DFT results

Calculations on TaRuCoPt in Pmmm with HSE06 yield a theoretical VBM–CBM gap of 0.00 eV.